Formula & Space group & Method & Remark & Energy of mixing from YFBr2 and LuFBr2 in the Immm structure [meV/atom] \\
\hline
YLu2F3Br6 & C2/m & LDA & doubtful: it includes the strain energy of another functional's geometry & -0.012 \\